Calculations on one Ni atom on a free-standing 1H-MoSe2 monolayer with a top-bottom Se vacancy pair at the closest possible separation with HSE06+rVV10 on r²SCAN+rVV10 geometries (remark: the same calculation in r2SCAN+rVV10 missed its lab check) yield a binding energy (at its deepest site, against the free atom, positive if bound) of 3.19 eV and an energy relative to an adatom on the pristine sheet (at its deepest site) of -1.21 eV. With r²SCAN+rVV10, we obtain for Ge on In's site in zinc-blende InP (space group F-43m) a Bader charge of the Ge atom (defect charge +1) of 0.79 e. With r2SCAN, we obtain for a free-standing 0.79 nm diameter [100] nanowire of Ta (space group Im-3m) (9 atoms per repeat) (remark: magnetic here, unlike the bulk, perhaps spuriously; functionals differ widely on its moments; its moments gain little, and may vanish with more k-points) a density of states at the Fermi level of 1.24 states/(eV atom). Calculations on Zr2CuSi4 (space group Cmcm) (r2SCAN structure, axes c < a < b) with r²SCAN + spin-orbit coupling yield a product ρλ of resistivity and mean free path (constant mean free path, along a) of 17.2 ×10⁻¹⁶ Ω m², a product ρλ of resistivity and mean free path (constant mean free path, along b) of 51.7 ×10⁻¹⁶ Ω m², a product ρλ of resistivity and mean free path (constant mean free path, along c) of 20.7 ×10⁻¹⁶ Ω m² and a product ρλ of resistivity and mean free path (constant mean free path, from the conductivity's mean over directions) of 23.8 ×10⁻¹⁶ Ω m². Calculations on a Cl atom (in AlCl2; bonded to Al; accepting 3 H bonds from N; one of 2 alike) of the adsorbed product of the step N-H* + AlCl3 → N-AlCl2* + HCl on AlN(10-10) with 1 ML of NH2 on Al and 1 ML of H on N (1 ML = one per top-layer atom of that element) (coverage 1.08 per nm²) with HSE06 ΔSCF on r²SCAN+rVV10 geometries (remark: its lab check passed, but had no case like this; the product may have lower forms) yield a core-level Cl 2p3/2 binding energy (from the vacuum level of the adsorbate-free surface, calibrated to one measured line) of 203.51 eV. With r²SCAN+rVV10, we obtain for pseudomorphic Nb/Fe(100) a biaxial misfit strain (positive if stretched) (against its own bcc (100)) of -13.3 % and a biaxial misfit strain (positive if stretched) (against fcc (100) at the same volume per atom) of -2.7 %. With RPBE//rev-vdW-DF2, we obtain for the AlI3 + RhCl3 → AlClI3 + RhCl2 reaction with all species adsorbed on Al/Rh-terminated RhAl(110) (remark: this method puts whole depositions too far uphill) a reaction energy (each species adsorbed separately) of -0.79 eV. Calculations on an O vacancy holding two H in amorphous In-Ga-Zn oxide (In:Ga:Zn = 5:1:3) with HSE06 (relaxed in HSE06) (remark: a learned potential made the glass; not checked against measurements) yield a standard deviation over sites of the lowest single-hop barrier (charge 0, H moves among the metals) of 0.61 eV. With r2SCAN, we obtain for an O atom (bonded to 3 In; 3.09 Å from the defect) at an O vacancy holding two H (charge 0; as two H on metals; the missing O was bonded to 4 In; nearest metals In at 2.0 Å, In at 2.1 Å, In at 2.9 Å, In at 3.2 Å and In at 3.6 Å) in In2O3 (amorphous) (remark: not checked against measurements; a learned potential made the glass; the structure isn't a minimum in HSE06; with the core hole its sign may differ) an initial-state O 1s binding-energy shift (relative to its element's mean in the defect-free film) of 0.01 eV and an initial-state O 1s binding-energy shift (relative to the same atom without the defect) of -0.12 eV. With ωB97M-V//ωB97X-D3(BJ), we obtain for the gas-phase dissociation SiCl3(OtBu)⁻ → SiCl2(OtBu) + Cl⁻ (remark: not checked against measurements) a dissociation energy at 0 K of 1.54 eV. Calculations on a surface Ru atom (bonded to 9 Ru, and to O of the adsorbate; 1.2 Å below the adsorbate-free surface's top heavy atom) beside intact adsorbed benzaldehyde on Ru(0001) surface with a 1/4 ML p(2×2) oxygen adlayer in hcp hollow sites (coverage 0.99 per nm²) with r²SCAN+rVV10 (remark: a bond of the surface opens) yield a shortest bond length Ru-Ru of 2.56 Å, a longest bond length Ru-Ru of 2.73 Å and a bond length Ru-O (to the adsorbate) of 2.03 Å. With RPBE//r²SCAN+rVV10, we obtain for the reaction Si3H8(g) + H* → SiH3* + Si2H6(g) (exchange with a surface group; the molecule's Si atom gives one of its own H atoms to the leaving group, and takes the surface's) at a surface Si atom on H-terminated Si(111) (1.15 nm² cell) (remark: not checked against measurements; a higher saddle may lie on the way) an activation barrier (from the adsorbed state) of 1.86 eV, a transition-state energy (relative to the separated reactants) of 2.06 eV, a reverse barrier (from the adsorbed products) of 1.91 eV and an overall barrier (largest rise from any state to a later one, desorption included) of 2.06 eV. Calculations on the SiF2-Si + OH⁻ reaction in water (Si–Si cleavage, (100)-like edge of the H-capped Si10 cage) (3 further explicit waters, etchant at 1 mol/L, associative path) with r²SCAN-D4/SMD//B3LYP-D4 (remark: this method missed its lab check; the change with temperature is unreliable; rough, as its top isn't a saddle) yield a log10 of the Eyring rate per bond in s⁻¹ (80 °C, 1 mol/L of etchant) of 5.5. With PBEsol, we obtain for the band of the bend of OH bonded to two Al (the highest in wavenumber of 4 such; one mode per cell) at the reacting site after the step O-H* + O-MoF5* → (O)2MoF4* + HF (earlier: MoF6 binds at O-H and loses F as HF) on hydroxylated α-Al2O3(0001) surface with 15.3 bridging OH groups per nm² (1.4 nm² cell) (remark: not checked against measurements; the product may have lower forms; rough, from few k-points) an infrared intensity (per cell, summed over both in-plane directions) of 51 km/mol. Calculations on one H2 molecule in amorphous phase of HfO2 (at one cell's bottleneck, centred 1.46 Å from the nearest atom of the undisturbed glass, closest contact H to O 1.70 Å) with transition-state theory on r²SCAN+rVV10 (remark: not checked against measurements; a learned potential made the glass; bonds of the glass change; for the intact gas, which may also react with the glass; the gas reacts beyond the saddle; a lower path may be missing; uncertain by an order of magnitude or more; a real film may be far more permeable) yield a log10 of the permeability in mol/(m s Pa) (that cell's, dilute gas, 25 °C) of -58.8, a log10 of the permeability in mol/(m s Pa) (that cell's, dilute gas, 200 °C) of -42.0 and a log10 of the permeability in mol/(m s Pa) (that cell's, dilute gas, 400 °C) of -33.5. Calculations on the gas-phase dissociative ionization e⁻ + ReO2Cl3 → ReO2Cl2⁺ + Cl + 2 e⁻ with PBE0-D3(BJ)//ωB97X-D3(BJ) (remark: not checked against measurements) yield a thermochemical threshold energy at 0 K of 10.81 eV. Calculations on an O atom (neighbours Ga at 1.84 Å (which has 4 O), Ga at 1.90 Å (5 O), Ga at 1.91 Å (3 O); 3.06 Å from the defect) at an O vacancy (charge 0; the missing O was bonded to 3 Ga; nearest metals Ga at 1.5 Å, Ga at 1.7 Å, Ga at 2.2 Å, Ga at 3.3 Å and Ga at 3.5 Å) in Ga2O3 (amorphous) with HSE06 ΔSCF on r²SCAN geometries (remark: not checked against measurements; a learned potential made the glass) yield a core-level O 1s binding-energy shift (relative to its element's mean in the defect-free film) of 0.01 eV. With rev-vdW-DF2, we obtain for complex of Cl_S and an adjacent in-plane V_S in a free-standing 2H-phase MoS2 monolayer (remark: not checked against measurements) a formation energy when neutral (from Cl2 gas and α-S) of 3.45 eV. With HSE06 on r²SCAN geometries, we obtain for an In atom (bonded to 5 O; to 6 O without the defect; 2.52 Å from the defect) at an O vacancy holding two H (charge +2; as one H on metal and a hydroxyl; the missing O was bonded to 2 In, 1 Ga and 1 Zn; nearest metals Ga at 2.0 Å, In at 2.2 Å, Zn at 2.5 Å, In at 2.5 Å and Zn at 3.2 Å) in amorphous InGaZnO4 (remark: such values missed their lab check, which had only other elements; a learned potential made the glass) a quadrupole coupling C_Q of ¹¹⁵In of 259 MHz. With HSE06 + Boltzmann transport with a constant relaxation time, we obtain for TaRuP (space group Pnma) (r2SCAN structure, axes b < a < c) (remark: the same calculation in r2SCAN missed its lab check on Hall coefficients for a constant mean free path; a component's sign depends on the scattering that is assumed; so anisotropic that a polycrystal's value can lie far from the mean) an ordinary weak-field Hall coefficient at 295 K (negative if electron-like) (field along a) of -2.42 ×10⁻¹⁰ m³/C, an ordinary weak-field Hall coefficient at 295 K (negative if electron-like) (field along b) of -8.51 ×10⁻¹⁰ m³/C, an ordinary weak-field Hall coefficient at 295 K (negative if electron-like) (field along c) of -15.3 ×10⁻¹⁰ m³/C and an ordinary weak-field Hall coefficient at 295 K (negative if electron-like) (averaged over directions) of -8.74 ×10⁻¹⁰ m³/C. Calculations on the recoil ejection of Cu from the surface of bare Cu(110) (kick along the outward normal to the Cu atom, which has 7 Cu-Cu bonds to the surface and is outermost, 0.72 nm² cell at 0 K) with PBEsol on r²SCAN geometries (remark: the same calculation in r2SCAN missed its lab check on differences between elements' cohesive energies) yield a frozen-atom removal energy (to take neutral Cu far away with every atom frozen) of 4.43 eV. With RPBE//rev-vdW-DF2, we obtain for decomposition of adsorbed Ir(CO)3 to adsorbed Ir(CO)2 and adsorbed CO on the Ir(211) surface an activation barrier from the adsorbed reactant of 0.04 eV. Calculations on SiHCl3 on p(2×1)-O/Mo(110), 0.5 ML O in threefold hollows (coverage 0.89 per nm², intact) with r²SCAN+rVV10 (remark: at best metastable, as a reacted form is lower in r2SCAN+rVV10) yield a net Bader charge on the adsorbate of 0.01 e and a work function change on adsorption of -0.35 eV. With CCSD(T)//ωB97X-D3(BJ), we obtain for the gas-phase dissociation GeCl2(PH3) → GeCl2 + PH3 (remark: not checked against measurements) a bond dissociation energy at 0 K of 0.35 eV.